Simulation summary

Within optB86b-vdW, Sn₂HgSeTe₂ (C2, no. 5) is found to have a density of states within about 0.4 eV of the Fermi level of 0.392 states/eV per atom.
Nb substituting for Hf in Hf2TiS2Se4 (P-3m1) (1 in 8) was studied in MS-B86bl, where its density of states within about 0.4 eV of the Fermi level equals 0.332 states/eV per atom.
Within DFT-PBEsol, Cu₃AsTe₄ (Fmm2, no. 42) is found to have a density of states within about 0.4 eV of the Fermi level of 0.423 states/eV per atom.
Hg substituting for Zn in CaZnF5 (C2/c) (1 in 4) was studied in DFT-r2SCAN, where its density of states within about 0.4 eV of the Fermi level equals 0.470 states/eV per atom.
The neutral Liᵢ defect in TaSi₃C₄ (Amm2, no. 38) (32-atom cell) was studied in r2SCAN+SOC, where its density of states within about 0.4 eV of the Fermi level equals 0.245 states/eV per atom.
Within DFT-r2SCAN, the neutral Pd_Si defect (site 1 of 3) in Sr₂Pt₃PdSi₄ (P-4m2, no. 115) (30-atom cell) is found to have a density of states within about 0.4 eV of the Fermi level of 0.480 states/eV per atom.
Within AM05, the neutral V_Cu defect in NiCu₂Al₄ (I4/mmm, no. 139) (28-atom cell) is found to have a density of states within about 0.4 eV of the Fermi level of 0.267 states/eV per atom.
Within rVV10, the neutral V_Co defect in NbCoAl₅ (P4/mmm, no. 123) (28-atom cell) is found to have a density of states within about 0.4 eV of the Fermi level of 0.531 states/eV per atom.
Within DFT-PBEsol, the neutral V_Al defect (4-fold site) in RhZn₂Al₆ (P31m, no. 157) (27-atom cell) is found to have a density of states within about 0.4 eV of the Fermi level of 0.398 states/eV per atom.
Cu substituting for Mn in MnGa4 (R-3m) (1 in 6) was studied in DFT-HSE06, where its density of states within about 0.4 eV of the Fermi level equals 0.280 states/eV per atom, its spin polarisation near the Fermi level equals 15.69 %, its net spin moment of the cell equals 3.259 μB and its largest spin moment on one atom equals 2.856 μB.
Within DFT-r2SCAN, Y₂CoIn (Cmcm, no. 63) is found to have a density of states within about 0.4 eV of the Fermi level of 0.771 states/eV per atom.
Within HSE03, Ba₂CaLa₃Ge₃Sn₃ (C2, no. 5) is found to have a density of states within about 0.4 eV of the Fermi level of 0.616 states/eV per atom.